Computed values

amorphous Al2O3 surface bearing 7.2 OH groups per nm², MoCl5 adsorbed on a full inhibitor layer of HCOOH (bound by HCOOH + OH* → CHO2* + H2O; 4.5 per nm²), less one molecule per cell,, 1.11 nm² surface unit cell; transition-state theory on optB88-vdW//r2SCAN+rVV10 (remark: not checked against measurements; one patch of a glass that a learned potential made; the slab has a lower form; with estimated vibrations); Arrhenius activation energy of molecular desorption at 400 °C: 1.56 eV; log10[k_des,mol (s⁻¹)] at 250 °C: 2.4; log10[k_des,mol (s⁻¹)] at 400 °C: 5.8; log10[k_des,mol (s⁻¹)] at 550 °C: 7.9
bare Al(111), band of the symmetric Hf-Cl stretch of Cl bonded to Hf (one mode per cell) at the reacting site after the step HfCl4 → HfCl3* + Cl*, 1.1 nm² cell; DFT-PBEsol (remark: not checked against measurements; the product may have lower forms); IR intensity per cell with the field normal to the surface: 11 km/mol
amorphous In-Zn oxide (In:Zn = 1:2), O atom (bonded to 1 In and 3 Zn; 3.71 Å from the defect) at interstitial H (charge -1; as a hydroxyl; nearest metals Zn at 2.4 Å, In at 2.4 Å, In at 2.8 Å, Zn at 3.0 Å and In at 3.0 Å); DFT-r2SCAN (remark: not checked against measurements; a learned potential made the glass; it may ionize in a larger cell; metals trap two of the electrons, and in HSE06 such forms are almost never as stable as charge +1; without the cell's charged background, about 0.2 eV higher per unit of positive charge; with the core hole its sign may differ); O 1s XPS binding energy shift (initial-state approximation) referenced to the mean of all O sites in the defect-free film: 0.19 eV; initial-state O 1s core-level shift (CLS) from the same atom's binding energy in the pristine structure: 0.03 eV
gas-phase ion-pair formation e⁻ + SiMe3(iBu) → SiMe3⁻ + iBu⁺ (rearranged) + e⁻; ωB97M-V//ωB97X-D3(BJ) (remark: not checked against measurements); Eth (thermochemical, 0 K): 9.30 eV
Al3Sc (Pm-3m), free-standing 1.02 nm thick (100) film, 5 atomic layers, both faces Al-terminated, with 6 F atoms/nm² adsorbed in an ordered layer on the top face; DFT-r2SCAN (remark: this method missed its lab check on elements' work functions); average work function of the top and bottom surfaces: 4.21 eV
face-centred cubic copper with a clean, flat (310) surface, p(1×1) cell; PBEsol + Boltzmann transport (remark: the same calculation in r2SCAN missed its lab check); 1 - p (0 for a specular surface): 0.489; thickness-normalized surface resistivity contribution, Δρ·t per surface, thick film, current-direction average: 6.05 μΩ cm nm; resistivity increase due to surface scattering times film thickness, per surface, for thick films carrying current along [001]: 6.27 μΩ cm nm; resistivity increase due to surface scattering times film thickness, per surface, for thick films carrying current along [1-30]: 5.84 μΩ cm nm; diffuse fraction (1 − p) for the unrelaxed atomic positions, 0 for mirror-like reflection: 0.495; thickness-normalized surface resistivity contribution, Δρ·t per surface, thick film, hypothetical perfectly diffuse surface: 12.38 μΩ cm nm
Ru (P63/mmc), Ta on Ru's site at the top of the slip by 1/3[-12-10] on (10-10); DFT-r2SCAN (remark: not checked against measurements; the reference site may not be converged); E_seg at the site nearest the fault plane, negative for binding: -0.548 eV
otherwise H-terminated Si(001)-(2×1), reaction SiH3* → SiH* + H2(g) (elimination from an adsorbed fragment; the group's H leaves with one of its own H atoms) at the two atoms of one dimer (Ge-SiH3 and Ge-H), surface cell area 2.36 nm²; rev-vdW-DF2//r2SCAN+rVV10 (remark: not checked against measurements; other bonds change too); ΔE_rxn (separated products): 1.75 eV; reaction energy to the adsorbed products, before desorption: 1.69 eV; energy of desorption of the gaseous product: 0.06 eV
amorphous In-Ga-Zn-O (In:Ga:Zn = 10:1:1), In atom (bonded to 5 O at 2.07 to 2.24 Å), defect-free, melt-quenched sample 1; r2SCAN with semicore states (remark: such values missed their lab check, which had only other elements; a learned potential made the glass); indium-115 quadrupolar coupling C_Q: 132 MHz
amorphous HfO2 surface bearing 6.7 OH groups per nm², reaction SiPh(OMe)3 → SiPh(OMe)2* + OMe* (SiPh(OMe)3 = trimethoxy(phenyl)silane), 1.19 nm² surface unit cell; rev-vdW-DF2//r2SCAN+rVV10 (remark: r2SCAN+rVV10 missed its lab check on barriers; a lower path may exist; a proton moves first, over the path's highest saddle; one patch of a glass that a learned potential made); transition-state energy of a proton's move on adsorption (relative to the separated reactants): -0.88 eV
polar orthorhombic (Pca21) HfO2 with Sr on 9.38% of the cation sites and compensating vacancies on 4.69% of the O sites, stress-free, one quasi-random Hf29Sr3O61 cell, single domain, axis 1 the long one and 3 along the polarization as counted from fluorite; r2SCAN+rVV10 (remark: not checked against measurements; the polar phase is strongly distorted; functionals disagree widely); effective thin-film piezoelectric constant d33,f, clamped in plane, along c: -1.88 pm/V
Mo vacancy on Mo/Si-terminated A15 Mo3Si(100), ideal bulk truncation, energetically most favorable termination; PBEsol + transition-state theory with r2SCAN vibrations (remark: the same calculation in r2SCAN missed its lab check on pure metals' adatoms); log10 of the single-defect diffusivity D in cm²/s at T = 300 °C along the faster of two orthogonal in-plane directions: -14.3; log₁₀ of the surface diffusion parameter δD_s (cm³/s) for mass transport on a stoichiometric crystal at 100 °C, along the higher-diffusivity of two orthogonal in-plane axes: -41.6; log₁₀ of the surface diffusion parameter δD_s (cm³/s) for mass transport on a stoichiometric crystal at 300 °C, along the higher-diffusivity of two orthogonal in-plane axes: -29.7; log₁₀ of the surface diffusion parameter δD_s (cm³/s) for mass transport on a stoichiometric crystal at 400 °C, along the higher-diffusivity of two orthogonal in-plane axes: -26.5
C-doped m-Hf0.5Zr0.5O2 (P21/c), 6.25 cat% C, fully relaxed, single Hf15Zr15C2O64 SQS; DFT-PBEsol (remark: not checked against measurements); shortest cell edge in the pseudocubic setting: 5.144 Å; intermediate pseudocubic lattice parameter: 5.155 Å; largest pseudocubic lattice parameter: 5.304 Å
gas-phase reaction BMe(NH2)2 → B(NH2)2 + Me; a collision-limit estimate on ωB97M-V//PBE0-D3(BJ) (remark: not checked against measurements); upper bound on log10(k∞/s⁻¹) at 200 °C: -30.7; upper bound on log10(k∞/s⁻¹) at 300 °C: -22.1; upper bound on log10(k∞/s⁻¹) at 400 °C: -16.1
glassy Na2Si2O5, reaction Na-O + H2O → Na-OH + H-O of one molecule with one Na-O bond, at a representative 2.23 Å Na–O bond, with the attacked Na coordinated by 5 O, and the leaving O by 1 Si and 3 Na at 97°, 97° and 134° to that bond; r2SCAN on r2SCAN+rVV10 geometries (remark: the same calculation in r2SCAN+rVV10 missed its lab check on reaction energies; a learned potential made the glass; other bonds change too; the search is unsure in glasses with a metal; the attacked bond doesn't fully break); overall reaction energy from the free gas molecule and guest-free glass to the product (negative if downhill): 0.58 eV
clean Mo(110) surface, reaction [C4H4N]* + MoO2Cl2 → Cl* + [C4H4N]MoO2Cl* at a full inhibitor layer of pyrrole (bound by pyrrole → C4H4N* + ½ H2; 4.6 per nm²), 1.54 nm² surface unit cell; rev-vdW-DF2//r2SCAN+rVV10 (remark: not checked against measurements; from a constrained structure, not a true saddle); ΔETS (vs. separated reactants): 0.19 eV